Calculated properties

PET-OMAD-S (machine-learned potential) predicts that AlRhRuHf in No. 216 (remark: without LO-TO splitting) has a top zone-centre optical mode of 286 cm-1.